DFT results

DFT-PBEsol run on MgCdZn4S2Se4 (P1, triclinic) finished: formation energy per atom = -0.8 eV atom⁻¹
HSE06+D3(BJ) run on antimony monophosphide (SbP) (P-1, triclinic), sheet, 1 monolayer finished: mean density of states in a window of roughly ±0.2 eV centred on EF = 0.100 states/eV per atom
HSE12 run on Sr2TeBr2 (P-3m1), (11-20) surface, 7.1 Å film finished: E_vac − E_CBM = 1.9 eV
DFT-HSE06 run on tetragonal CsAgCl2, (100)-oriented surface, 9.9 Å thick film finished: average distance from each atom to its closest neighbor = 2.807 angstrom, separation of the film's two opposite outermost atomic planes = 7.985 angstrom, shortest interatomic contact = 2.505 angstrom